formula & space group & method & remark & highest zone-center phonon frequency [cm-1] \\
\hline
orthorhombic Mg$_2$ZrO$_4$ & Imma, #74 & rigid-ion Morse (force field) & without LO-TO splitting & 808 \\